Computed values

Formula	Case	Method	Remark	Result
gaseous PEt2	name: diethylphosphorus	PBE0-D3(BJ)//ωB97X-D3(BJ)	not checked against measurements	vertical ionization energy 7.98 eV; adiabatic ionization energy 7.38 eV; vertical electron affinity 0.49 eV; adiabatic electron affinity 0.65 eV; anion vertical detachment energy 0.71 eV
InGaZnO₄ (amorphous)	Zn atom (bonded to 4 O; 3.31 Å from the defect) at an O vacancy holding one H (charge -1; as H on metal; the missing O was bonded to 1 In, 1 Ga and 1 Zn; nearest metals Ga at 1.4 Å, In at 1.7 Å, Zn at 2.2 Å, Zn at 3.3 Å and In at 3.5 Å)	HSE06 on r²SCAN geometries	such values missed their lab check; a learned potential made the glass; metals trap two of the electrons, and in HSE06 such forms are almost never as stable as charge +1	quadrupole coupling C_Q of ⁶⁷Zn 17.6 MHz
Mg interstitial in a-InGaZnO₄	Fermi level at the middle of the band gap	r²SCAN+rVV10 on r²SCAN geometries	not checked against measurements; a learned potential made the glass	most stable charge state 2 e
amorphous In-Ga-Zn oxide (In:Ga:Zn = 1:3:6)	O atom (bonded to 1 In, 1 Ga and 1 Zn; to 1 In and 2 Zn without the defect; 1.80 Å from the defect) at an O vacancy (charge +2; the missing O was bonded to 2 Ga and 1 Zn; nearest metals Ga at 1.8 Å, Zn at 2.0 Å, Ga at 2.7 Å, Zn at 3.0 Å and Zn at 3.5 Å)	LAK on r²SCAN geometries	such values missed their lab check; a learned potential made the glass; includes a lasting rearrangement of the glass	quadrupole coupling C_Q of ¹⁷O 5.39 MHz
*CH₃CHCH → *CH₃CCH + *H over Ru(0001)	-	harmonic transition-state theory on rev-vdW-DF2	this method missed its lab check on barriers	log10 of the forward rate constant in s⁻¹ (200 °C) 9.8; log10 of the forward rate constant in s⁻¹ (300 °C) 10.4; log10 of the forward rate constant in s⁻¹ (400 °C) 10.8; log10 of the backward rate constant in s⁻¹ (300 °C, per site at unit coverages) 4.6
α-cristobalite SiO₂(101) surface with 2.4 trimethylsiloxy groups/nm² and 2.4 OH/nm²	etch step (*O)Si(CH3)3 + HF(g) → (*O)SiF(CH3)2 + CH4(g) (HF replacing CH3), simulation cell with a 1.63 nm² cross-section parallel to the surface	RPBE//r²SCAN+rVV10	r2SCAN+rVV10 missed its lab check on barriers	activation barrier (from the adsorbed state) 1.65 eV; transition-state energy (relative to the separated reactants) 1.66 eV; reverse barrier (from the adsorbed products) 3.30 eV
amorphous In-Ga oxide (In:Ga = 1:5)	O atom (bonded to 1 In and 2 Ga; 2.87 Å from the defect) at an O vacancy (charge +2; the missing O was bonded to 3 Ga; nearest metals Ga at 1.7 Å, Ga at 2.1 Å, Ga at 2.2 Å, Ga at 2.4 Å and Ga at 3.2 Å)	HSE06 on r²SCAN geometries	such values missed their lab check; a learned potential made the glass	quadrupole coupling C_Q of ¹⁷O 5.97 MHz
free-standing (110) slab of polar orthorhombic (Pca21) HfO₂ with 5 cation layers	polar axis along c, clean surfaces	r²SCAN+rVV10	not checked against measurements	polar displacement in the film's middle as a share of the bulk's (along the bulk's direction) 99 %; polar displacement of the cations relative to the anions in the film's middle (in-plane magnitude) 0.284 Å; polar displacement of the cations relative to the anions in the film's middle (out-of-plane magnitude) 0.004 Å
GaMe3 adsorbed on β-Si3N4(0001) with 6.0 F and 6.0 NH per nm²	not dissociated, surface concentration 0.67E14 cm-2	r²SCAN+rVV10	not checked against measurements	adsorption energy (negative if bound) -0.56 eV
OSG (SiCOH) with two methyl groups per three Si atoms (modeled as Si₂₇C₁₈O₄₅H₅₄)	one CH4 molecule, min.-energy site, 1 cell, d(center–nearest atom) = 2.68 Å in pristine glass, min. contact d(H···H) = 2.36 Å	r²SCAN on r²SCAN+rVV10 geometries	not checked against measurements; the glass is a bond-switching model	solution energy (from the free gas, negative if bound) -0.02 eV
electron-induced heterolytic cleavage TiF₄(NH₃) → TiF₃(NH₃)⁺ + F⁻ in the gas phase	-	B2GP-PLYP-D3(BJ)//ωB97X-D3(BJ)	not checked against measurements	thermochemical threshold energy at 0 K 9.24 eV
single gas-phase pair of neutral Na and Ga atoms	lowest-lying state found, rV(r)/(Z_1Z_2) in atomic units	scalar-relativistic r²SCAN	not checked against measurements	screening function (0.15 Å apart) 0.347; screening function (0.2 Å apart) 0.266; screening function (0.25 Å apart) 0.212; screening function (0.3 Å apart) 0.167; screening function (0.35 Å apart) 0.132; screening function (0.4 Å apart) 0.105
amorphous oxide with a metal composition of In:Ga:Zn = 5:1:6	O atom (bonded to 2 In, 1 Ga and 1 Zn; 3.80 Å from the defect) at interstitial H (charge -1; as H on metal; nearest metals In at 2.1 Å, In at 2.2 Å, In at 2.2 Å, In at 2.9 Å and Zn at 2.9 Å)	LAK on r²SCAN geometries	such values missed their lab check; a learned potential made the glass; usually not the lowest form at this charge	quadrupole coupling C_Q of ¹⁷O 0.97 MHz
BHOC(CH₃)(CHC(CH₃)(O))* → BOC(CH₃)(CHC(CH₃)(O))* + H* on Mo(321)	-	harmonic transition-state theory on rev-vdW-DF2	this method missed its lab check on barriers	log10 of the forward rate constant in s⁻¹ (200 °C) 11.8; log10 of the forward rate constant in s⁻¹ (300 °C) 12.1; log10 of the forward rate constant in s⁻¹ (400 °C) 12.3; log10 of the backward rate constant in s⁻¹ (300 °C, per site at unit coverages) 9.9
isolated Na atom on substrate-free 1T-ZrS₂ single layer with a cross-layer S vacancy pair on nearest-neighbour top and bottom sites	-	r²SCAN+rVV10	not checked against measurements; the empty opening is metastable	barrier to pass through the sheet from where it lands 2.12 eV
amorphous oxide with a metal composition of In:Ga:Zn = 2:3:1	O atom (bonded to 2 In and 1 Ga; 3.05 Å from the defect) at an O vacancy holding two H (charge +2; as one H on metal and a hydroxyl; the missing O was bonded to 2 In, 1 Ga and 1 Zn; nearest metals Ga at 1.8 Å, In at 2.2 Å, Zn at 2.5 Å, In at 2.5 Å and In at 3.6 Å)	DFT-r2SCAN	such values missed their lab check; a learned potential made the glass	quadrupole coupling C_Q of ¹⁷O 6.23 MHz; field-gradient asymmetry η 0.28
single gas-phase pair of neutral Si and Ir atoms	zero of energy at infinitely separated atoms, lowest electronic state obtained	scalar-relativistic CCSD(T)	not checked against measurements	interaction energy (0.5 Å apart) 1537.2 eV; interaction energy (0.6 Å apart) 847.3 eV; interaction energy (0.7 Å apart) 500.5 eV; interaction energy (0.8 Å apart) 307.1 eV
*CH₄ → *CH₃ + *H over Cu(111)	-	RPBE//rev-vdW-DF2	-	activation barrier from the adsorbed reactant 1.83 eV; energy of the transition state relative to the gas-phase reactant 1.91 eV
Si–N bond cleavage in Si(NHSiH₃)₂(OH)-NHSiH₃ (a silicon nitride cluster model) by OH⁻ with N(CH₃)₄⁺ in aqueous solution	3 extra explicit H2O, [preassociated etchant] = 1 M, associative mechanism	ωB97M-V/C-PCM//B3LYP-D4	this method missed its lab check; the change with temperature is unreliable; ωB97M-V's Si-N barriers are far below those from measured etch rates	log10 of the Eyring rate per bond in s⁻¹ (80 °C, 1 mol/L of preassociated etchant) 3.0
cleavage of the Si-N bond in Si(NH₂)₃-NHSiH₃ (Si3N4 cluster model) by aqueous HF in the presence of HCl	associative route in 1 M pre-associated etchant with 3 extra explicit solvent waters, an alternative to the lowest-lying route located	ωB97M-V/C-PCM//B3LYP-D4	this method missed its lab check; ωB97M-V's Si-N barriers are far below those from measured etch rates	Gibbs energy barrier at 25 °C (largest rise from the reactants or any minimum reached first) 56.5 kJ/mol
vapor-phase ligand metathesis of NbI₅ with AlH(CH₃)₂ giving NbHI₄ and Al(CH₃)₂I	-	transition-state theory with Eckart tunneling on PBE0-D3(BJ)//ωB97X-D3(BJ)	not checked against measurements; in ωB97M-V at 300 °C it's limited by collisions, so only an upper bound; overstated, as the saddle lies below the reactants	log10 of the rate constant in cm³ molecule⁻¹ s⁻¹ (100 °C, high-pressure limit) -9.5; log10 of the rate constant in cm³ molecule⁻¹ s⁻¹ (200 °C, high-pressure limit) -9.5; log10 of the rate constant in cm³ molecule⁻¹ s⁻¹ (300 °C, high-pressure limit) -9.4; log10 of the rate constant in cm³ molecule⁻¹ s⁻¹ (400 °C, high-pressure limit) -9.4
wurtzite CoO(0001) with 5.7 bridging OH per nm² (a model of native cobalt oxide)	reaction RuCp2 → Ru(C5H5)* + C5H5* (RuCp2 = bis(cyclopentadienyl)ruthenium), cell footprint 1.40 nm²	rev-vdW-DF2//r²SCAN+rVV10	not checked against measurements; this method nearly closes the oxide's gap	reaction energy (from the separated reactants to the adsorbed products) 0.66 eV
wurtzite Al0.67Sc0.33N with B on 16.7% of the cation sites	(0001) film at -2% biaxial strain, one quasi-random Al24Sc16B8N48 cell, single domain	DFT-r2SCAN	not checked against measurements	elastic constant C11 304 GPa; elastic constant C12 166 GPa; elastic constant C13 124 GPa; elastic constant C33 247 GPa; elastic constant C44 83 GPa
reaction Rh(EtCp)(cod)(g) + 9/4 CH3OH(g) → Rh(s) + 15/2 C2H4(g) + 9/4 CO(g)	cod: 1,5-cyclooctadiene	RPBE//rev-vdW-DF2	this method missed its lab check, putting depositions too far uphill	electronic reaction energy 4.06 eV; reaction free energy with each gas at 1 bar (200 °C) -1.92 eV; reaction free energy with each gas at 1 bar (300 °C) -3.03 eV; reaction free energy with each gas at 1 bar (400 °C) -4.13 eV
clean (101)-oriented anatase-type TiO₂ surface	C atom (in C5HF6O2; bonded to O and 2 C; one of 2 alike) of reacted hexafluoroacetylacetone (enol) (split into C5HF6O2 (on Ti) and H (on O)), surface coverage 0.86 nm⁻²	r²SCAN on r²SCAN+rVV10 geometries	other products may be lower; less sure, as electrons probably drifted into a level that the hole pulls down	Bader charge of C (with the core hole, counting its charge) -0.27 e; adsorbate's gain of Bader electrons with the core hole (which overstates the charge transfer) 0.21
amorphous oxide with a metal composition of In:Ga:Zn = 1:2:1	O atom (neighbours Ga at 1.87 Å (which has 3 O), Zn at 1.96 Å (4 O), Zn at 2.08 Å (4 O), In at 2.18 Å (6 O); 2.85 Å from the defect) at an O vacancy (charge +1; the missing O was bonded to 3 Ga; nearest metals Ga at 1.8 Å, Ga at 1.9 Å, Ga at 2.1 Å, Zn at 2.7 Å and Ga at 3.6 Å)	DFT-r2SCAN	not checked against measurements; a learned potential made the glass; this form is never the stable one in HSE06	isotropic ¹⁷O hyperfine coupling -59.0 MHz; principal ¹⁷O hyperfine value (smallest in size) -47.6 MHz; principal ¹⁷O hyperfine value (middle in size) -47.8 MHz; principal ¹⁷O hyperfine value (largest in size) -81.8 MHz
gas-phase dissociative ionization e⁻ + BMe2(NSi2H6) → BMe2 + NSi2H6⁺ (rearranged) + 2 e⁻	-	ωB97M-V//ωB97X-D3(BJ)	not checked against measurements	thermochemical threshold energy at 0 K 11.55 eV
Hf₀.₅Zr₀.₅O₂ in the tetragonal P42/nmc structure with Al replacing 12.5% of the cations, charge-balanced by vacancies on 3.12% of the O sites	lattice-matched to the polar phase's (111) plane under +2% biaxial strain, own minimum-energy orientation, cation disorder from a single Hf₁₄Zr₁₄Al₄O₆₂ SQS	DFT-PBEsol	the same calculation in r2SCAN+rVV10 missed its lab check; the tetragonal cell is distorted, and is tetragonal only on average	mean static permittivity (at fixed strain) 29.3; static permittivity normal to the film (at fixed strain, with its fourfold axis at about 55° to the film's normal) 27.3; lowest principal static permittivity (at fixed strain) 21.6; middle principal static permittivity (at fixed strain) 31.9; highest principal static permittivity (at fixed strain) 34.4
splitting of a free TaH₂Cl₃ molecule into neutral TaH₂Cl₂ and Cl fragments	-	ωB97M-V//ωB97X-D3(BJ)	not checked against measurements	bond dissociation energy at 0 K 4.07 eV
Si(100)-(2×1):H with one H on each dimer atom	etch step (*Si)SiF3 + F2(g) → *SiF + SiF4(g) (F2 breaking the last Si-Si back bond; once the site has reacted with 2 HF), simulation cell with a 1.18 nm² cross-section parallel to the surface	RPBE//r²SCAN+rVV10	not checked against measurements	reaction energy (from the separated reactants to the separated products) -7.91 eV
hydroxylated α-Al₂O₃(0001) termination with 15.3 μ-OH/nm²	O atom (bonded to C; accepting 2 H bonds from O) of intact adsorbed CF3COOH, surface coverage 0.73 nm⁻²	r²SCAN ΔSCF on r²SCAN+rVV10 geometries	not checked against measurements; partly dissociated, with a bond stretched by over 18%	core-level O 1s binding-energy shift (relative to O bonded to C in gaseous CF3COOH) -2.77 eV; initial-state part of the O 1s shift (relative to O bonded to C in gaseous CF3COOH) -1.51 eV; final-state (screening) part of the O 1s shift (relative to O bonded to C in gaseous CF3COOH) -1.26 eV
GaN (P63mc) at a doping level of 2.7×10²¹ cm⁻³ (6.25% substitution of Ga by Si)	without spin-orbit coupling, periodic arrangement of neutral dopant atoms, undoped bulk r2SCAN cell dimensions	DFT-r2SCAN	the same calculation in HSE06 missed its lab check	optical effective mass of the electrons 0.656 m_e; unscreened plasma energy 2.40 eV